low-density non-crystalline InGaZnO₄ (mass density 5.24 g/cm³), Zn atom (bonded to 4 O; 3.94 Å from the defect) at an O vacancy (charge +2; the missing O was bonded to 2 Ga and 2 Zn; nearest metals Zn at 1.8 Å, Zn at 2.5 Å, Ga at 2.5 Å, Ga at 2.6 Å and Zn at 3.5 Å) by r²SCAN (remark: such values missed their lab check; a learned potential made the glass; includes a lasting rearrangement of the glass; the sign means little, as η is near 1) => ⁶⁷Zn C_Q 19.7 MHz, quadrupole asymmetry parameter η 0.94
α-quartz SiO₂ (P3₂21, trigonal), (S_O–As_Si) defect complex, charge -1, atom: S with 1 Si at 2.08 Å and 1 As at 2.28 Å, part of the defect by r²SCAN ΔSCF (remark: such values missed their lab check, which had only other elements) => S 2p XPS chemical shift vs. S on the O site (q = 0) -1.49 eV, initial-state S 2p binding-energy shift with respect to the S_O defect with charge 0 -1.07 eV, final-state component of the S 2p CLS (vs. S_O with q = 0) -0.42 eV
the reaction cyclo[CCCHCHCH]* → CCHCHCHC* on Mo(110) precovered with 10.7 O per nm², 1.12 nm² cell by harmonic transition-state theory on r²SCAN+rVV10//rev-vdW-DF2 (remark: the same calculation in rev-vdW-DF2 missed its lab check on clean surfaces' barriers; the layer rearranges into a higher form than its reference, and a lower one may exist; the layer has a lower arrangement that the search missed; the barrier may be far too high, as the path may not begin at the reactant's lowest pose) => 300 °C reverse rate constant, log10(k/s⁻¹) 0.4
AlN, Nᵢ defect, charge -2, spin 1/2, about Cs symmetry, nucleus: N with 3 Al at 1.77 to 1.92 Å, part of the defect, 2.08 Å from the atom with the most spin by HSE (remark: this charge is never the stable one) => nitrogen-14 hyperfine interaction tensor eigenvalue closest to zero 16.9 MHz, ¹⁴N principal hyperfine coupling constant (middle by magnitude) 17.0 MHz, largest-magnitude principal value of the ¹⁴N hyperfine tensor 75.1 MHz, core spin-polarisation contribution to the ¹⁴N Fermi contact term -19.3 MHz
HfO₂:Sn (Pca2₁, Sn on 3.12% of cation sites), stress-free, one quasi-random Hf31SnO64 cell, uniform polarization reversal with oxygen crossing the cation planes, through Pbcm by HSE06 on r²SCAN+rVV10 geometries (remark: not checked against measurements) => activation barrier for ferroelectric switching 198.9 meV per formula unit
solid Y(C5HMe4)3 (C5HMe4 has SMILES Cc1c(C)c(C)[cH-]c1C), molecular crystal, space group R-3, 2 formula units per primitive cell by r²SCAN+rVV10//rev-vdW-DF2 (remark: the same calculation in rev-vdW-DF2 missed its lab check on differences between like compounds; melting and decomposition are ignored) => log10 of the vapor pressure in Pa at 25 °C -9.8, log10 of the vapor pressure in Pa at 200 °C 0.1, log10 of the vapor pressure in Pa at 250 °C 1.7, log10 of the vapor pressure in Pa at 300 °C 3.1, T_sub at a vapor pressure of 1 Torr 537 K
gas-phase dissociative ionization e⁻ + MoMeCl4 → MoMeCl3⁺ + Cl + 2 e⁻ by r²SCAN-D4//ωB97X-D3(BJ) (remark: not checked against measurements) => thermochemical onset at 0 K 10.55 eV
isolated neutral Cl–Rh atom pair, lowest electronic state found, relative to the separate atoms by scalar-relativistic Hartree-Fock (remark: not checked against measurements) => interaction energy ΔE_int at 0.25 Å 8201.2 eV, interaction energy ΔE_int at 0.3 Å 5442.2 eV, interaction energy ΔE_int at 0.35 Å 3781.2 eV, interaction energy ΔE_int at 0.4 Å 2632.2 eV, interaction energy ΔE_int at 0.45 Å 1883.5 eV, interaction energy ΔE_int at 0.5 Å 1386.0 eV
Si(100)-(2×1) surface with one OH and one H per dimer (all OH on one side of the dimer row) after substitution of Cl for OH at 3.4 sites/nm², recoil ejection of SiCl from the surface, kick along the outward normal to the group SiCl as a whole, which has 3 Si-Si bonds to the surface and whose Si lies 1.95 Å below the highest atom, 1.18 nm² cell at 0 K, one trajectory after a recoil of 10.19 eV by r²SCAN molecular dynamics => change in SiCl height from 0 to 109.17 fs 3.50 angstrom, change in SiCl height from 0 to 139.97 fs 4.02 angstrom
zinc-blende AlAs (F-43m), interstitial F by HSE (remark: a lower state may be missing; this method missed its lab check) => ε(−1/+1) − Ev 0.45 eV, Ec − ε(−1/+1) 1.64 eV
gaseous C3H6, name: propene by ωB97X-D3(BJ) => sum of Hirshfeld atomic charges in the CH₂ group -0.02 e, sum of Hirshfeld atomic charges in the CH group -0.02 e, sum of Hirshfeld atomic charges in the CH₃ group 0.04 e
Ta (Im-3m), Si migration by the interstitial mechanism by PBEsol on r²SCAN geometries (remark: not checked against measurements; activation energies built on it missed their lab check) => 3D migration barrier 0.42 eV
N_O-H complex near the amorphous Al₂O₃/bixbyite In₂O₃(001) interface, 7.2 Å into the bixbyite In2O3 from interface 1 by r²SCAN (remark: one site in one model; includes a wider rearrangement of the stack; the passivant doesn't stay bonded at the defect; not checked against measurements) => binding energy (positive if bound) relative to interstitial H 7.3 Å into the bixbyite In2O3 (Fermi level at the VBM of bixbyite In2O3) -0.60 eV
cathodic reaction of [SnCl₃(OH)₂(H₂O)]⁻ with 2 H⁺ and 2 e⁻ to give [SnCl₃]⁻ and 3 H₂O in aqueous media by ωB97M-V/SMD//B3LYP-D4 with no outer waters (remark: this method missed its lab check; the method's mean absolute error on like measurements is 0.49 V) => standard reduction potential E° versus the standard hydrogen electrode 0.47 V
In diffusion along the Σ9 (221)[1-10] symmetric tilt grain boundary in fcc Cu by GGA-PBEsol (remark: the same calculation in r2SCAN missed its lab check) => Em of the substitutional In–Cu vacancy pair along [11̄0] 0.87 eV, indium interstitial or interstitialcy migration barrier in the [11̄0] direction 0.53 eV
gaseous acetone, O atom (bonded to C), isolated molecule by r²SCAN ΔSCF on r²SCAN+rVV10 geometries => O 1s core ionization energy (vacuum-level reference, calibrated using one measured peak) 537.78 eV, shift in O 1s core ionisation energy relative to oxygen attached to 2 H in H₂O gas -2.12 eV, initial-state contribution to the oxygen 1s chemical shift from oxygen with 2 bonded hydrogen neighbours in H₂O vapour -0.48 eV, final-state contribution to the O 1s core-level shift relative to O bonded to 2 H in gas-phase H₂O -1.64 eV